Formula; Space group; Theory; Shear modulus G [GPa]; Elastic modulus [GPa]
Ti4GaN2; Cmcm; r²SCAN; 121; 300
NaAg3HfTe4; P-43m; r²SCAN; 7; 18
FeV2O6; C2/m; r²SCAN+U; 38; 93
Zn2Ni3O8; C2/m; r²SCAN+U; 57; 153